DFT results

Task: estimate the B2GP-PLYP-D3(BJ)//ωB97X-D3(BJ) result for the EI fragmentation MoH(CO)₄ + e⁻ → [CO]⁺ + MoH(CO)₃ + 2e⁻ (gas phase) (remark: not checked against measurements).
Answer: 0 K thermochemical limit for the reaction 15.66 eV

Q: What does B2GP-PLYP-D3(BJ)//ωB97X-D3(BJ) give for the gas-phase dissociative electron attachment e⁻ + Co(MeCp)H → Co(MeCp)⁻ + H (remark: not checked against measurements)?
A: The 0 K thermochemical limit for the reaction is 1.90 eV.

Task: estimate the B2GP-PLYP-D3(BJ)//ωB97X-D3(BJ) result for the gas-phase dissociative electron attachment e⁻ + ZrCl3(NHMe) → ZrCl2(NHMe) + Cl⁻ (remark: not checked against measurements).
Answer: 0 K thermochemical limit for the reaction 1.54 eV

Q: What does PBE0-D3(BJ)//ωB97X-D3(BJ) give for H⁻ formation from gaseous GeH₂(PH₃) by electron-induced ion-pair dissociation, leaving GeH(PH₃)⁺ (remark: not checked against measurements)?
A: The 0 K thermochemical limit for the reaction is 9.04 eV.

Q: What does PBE0-D3(BJ)//ωB97X-D3(BJ) give for the gas-phase dissociative electron attachment e⁻ + 4-FC6H4NH2 → C6H4F⁻ (SMILES Fc1cc[c]cc1) + NH2 (parent molecule: 4-fluoroaniline) (remark: not checked against measurements)?
A: The 0 K thermochemical limit for the reaction is 3.26 eV.

Task: estimate the PBE0-D3(BJ)//ωB97X-D3(BJ) result for the electron-attachment-induced cleavage of vapor-phase LuBr₂ into neutral LuBr and the atomic bromine anion (remark: not checked against measurements).
Answer: 0 K thermochemical limit for the reaction 0.68 eV

Task: estimate the PBE0-D3(BJ)//ωB97X-D3(BJ) result for the gas-phase dissociative electron attachment e⁻ + GaMe2Ph → GaMe2⁻ + Ph (remark: not checked against measurements).
Answer: 0 K thermochemical limit for the reaction 2.72 eV

Q: What does PBE0-D3(BJ)//ωB97X-D3(BJ) give for the ionizing electron–RuO(OH) collision in the gas phase that yields the RuO cation, a neutral OH fragment and 2 free electrons (remark: not checked against measurements; a ground state's spin is unsure)?
A: The 0 K thermochemical limit for the reaction is 12.35 eV.

Q: What does CCSD(T)//ωB97X-D3(BJ) give for the electron-attachment-induced cleavage of vapor-phase MoCl₄I into neutral MoCl₄ and the atomic iodine anion (remark: not checked against measurements; some of this molecule's thresholds have a large triples correction)?
A: The 0 K thermochemical limit for the reaction is -2.30 eV.

Q: What does CCSD(T)//ωB97X-D3(BJ) give for the gas-phase dissociative ionization e⁻ + GeH2(vinyl) → GeH(vinyl)⁺ (rearranged) + H + 2 e⁻ (remark: not checked against measurements)?
A: The 0 K thermochemical limit for the reaction is 9.78 eV.

Q: What does ωB97M-V//ωB97X-D3(BJ) give for the gas-phase dissociative electron attachment e⁻ + CH2CN → CHCN⁻ + H (parent molecule: cyanomethyl radical) (remark: not checked against measurements)?
A: The 0 K thermochemical limit for the reaction is 2.43 eV.

Task: estimate the B2GP-PLYP-D3(BJ)//ωB97X-D3(BJ) result for the gas-phase ion-pair formation e⁻ + Sn(O)Me2 → SnMe2⁺ + O⁻ + e⁻ (remark: not checked against measurements).
Answer: 0 K thermochemical limit for the reaction 9.95 eV

Task: estimate the B2GP-PLYP-D3(BJ)//ωB97X-D3(BJ) result for the gas-phase ion-pair formation e⁻ + ZnHMe → ZnMe⁺ + H⁻ + e⁻ (remark: not checked against measurements).
Answer: 0 K thermochemical limit for the reaction 10.00 eV

Q: What does PBE0-D3(BJ)//ωB97X-D3(BJ) give for the gas-phase dissociative electron attachment e⁻ + CHFClI → CHClI + F⁻ (remark: not checked against measurements)?
A: The 0 K thermochemical limit for the reaction is 1.18 eV.

Q: What does CCSD(T)//ωB97X-D3(BJ) give for the gas-phase dissociative ionization e⁻ + SnClBr2 → SnBr2 + Cl⁺ + 2 e⁻ (remark: not checked against measurements)?
A: The 0 K thermochemical limit for the reaction is 14.77 eV.

Q: What does CCSD(T)//ωB97X-D3(BJ) give for the gas-phase dissociative ionization e⁻ + ZnMe(O2CH) → ZnMe⁺ + O2CH + 2 e⁻ (remark: not checked against measurements)?
A: The 0 K thermochemical limit for the reaction is 12.16 eV.

Task: estimate the CCSD(T)//ωB97X-D3(BJ) result for the gas-phase dissociative ionization e⁻ + GaMe(SMe) → Ga(SMe) + CH3⁺ + 2 e⁻ (remark: not checked against measurements).
Answer: 0 K thermochemical limit for the reaction 10.97 eV

Task: estimate the ωB97M-V//ωB97X-D3(BJ) result for the reaction CF₃CF=CHF(g) + e⁻ → CHFCFCF₂⁻(g) + F(g) (parent molecule: (Z)-1,2,3,3,3-pentafluoropropene) (remark: not checked against measurements).
Answer: 0 K thermochemical limit for the reaction 3.66 eV

Q: What does B2GP-PLYP-D3(BJ)//ωB97X-D3(BJ) give for the gas-phase dissociative ionization e⁻ + Ni(PMe3) → Ni + PMe3⁺ + 2 e⁻ (remark: not checked against measurements; the double hybrid and the other functionals disagree; a ground state's spin is unsure)?
A: The 0 K thermochemical limit for the reaction is 10.03 eV.

Task: estimate the r2SCAN-D4//ωB97X-D3(BJ) result for the P⁺ + Cl⁻ ion-pair channel in gas-phase electron–PCl collisions (remark: not checked against measurements).
Answer: 0 K thermochemical limit for the reaction 10.55 eV

Q: What does PBE0-D3(BJ)//ωB97X-D3(BJ) give for the gas-phase dissociative ionization e⁻ + InMe2(O2CH) → InMe(O2CH) + CH3⁺ + 2 e⁻ (remark: not checked against measurements)?
A: The 0 K thermochemical limit for the reaction is 12.67 eV.

Task: estimate the PBE0-D3(BJ)//ωB97X-D3(BJ) result for the gas-phase dissociative electron attachment e⁻ + OsMe2 → OsMe⁻ + CH3 (remark: not checked against measurements; a ground state's spin is unsure).
Answer: 0 K thermochemical limit for the reaction 1.71 eV

Q: What does ωB97M-V//ωB97X-D3(BJ) give for Cl-atom loss on electron ionization of gaseous TiCl₂(OH) (products: TiCl(OH)⁺ + Cl + 2 e⁻) (remark: not checked against measurements)?
A: The 0 K thermochemical limit for the reaction is 12.06 eV.

Task: estimate the r2SCAN-D4//ωB97X-D3(BJ) result for the gas-phase dissociative electron attachment e⁻ + ZnEtF → ZnF⁻ + C2H5 (remark: not checked against measurements).
Answer: 0 K thermochemical limit for the reaction 0.92 eV

Task: estimate the CCSD(T)//ωB97X-D3(BJ) result for the appearance of O⁺ from gaseous RuO₂F under electron impact (co-products: RuOF + 2 e⁻) (remark: not checked against measurements; some of this molecule's thresholds have a large triples correction; a ground state's spin is unsure).
Answer: 0 K thermochemical limit for the reaction 18.32 eV

Q: What does PBE0-D3(BJ)//ωB97X-D3(BJ) give for the gas-phase dissociative ionization e⁻ + GaMe2(OiPr) → GaMe2⁺ + OiPr + 2 e⁻ (remark: not checked against measurements)?
A: The 0 K thermochemical limit for the reaction is 9.85 eV.

Q: What does PBE0-D3(BJ)//ωB97X-D3(BJ) give for the gas-phase ion-pair formation e⁻ + SiCl2(NMe3) → SiCl(NMe3)⁺ + Cl⁻ + e⁻ (remark: not checked against measurements)?
A: The 0 K thermochemical limit for the reaction is 6.78 eV.

Q: What does r2SCAN-D4//ωB97X-D3(BJ) give for the gas-phase dissociative ionization e⁻ + Mo(O)HCl → MoOCl⁺ + H + 2 e⁻ (remark: not checked against measurements)?
A: The 0 K thermochemical limit for the reaction is 11.24 eV.

Q: What does PBE0-D3(BJ)//ωB97X-D3(BJ) give for the ionizing electron–CuCl(C₂H₄) collision in the gas phase that yields the CuCl cation, a neutral C₂H₄ fragment and 2 free electrons (remark: not checked against measurements)?
A: The 0 K thermochemical limit for the reaction is 11.65 eV.

Task: estimate the B2GP-PLYP-D3(BJ)//ωB97X-D3(BJ) result for the gas-phase ion-pair formation e⁻ + SnO(OH)2 → Sn(OH)2⁺ + O⁻ + e⁻ (remark: not checked against measurements).
Answer: 0 K thermochemical limit for the reaction 10.49 eV

Task: estimate the ωB97M-V//ωB97X-D3(BJ) result for the electron-attachment-induced cleavage of vapor-phase MoS₂ into neutral MoS and the atomic sulfur anion (remark: not checked against measurements).
Answer: 0 K thermochemical limit for the reaction 2.36 eV

Q: What does r2SCAN-D4//ωB97X-D3(BJ) give for the gas-phase ion-pair formation e⁻ + Nb(NMe2)4 → Nb(NMe2)3⁺ + NMe2⁻ + e⁻ (remark: not checked against measurements)?
A: The 0 K thermochemical limit for the reaction is 7.89 eV.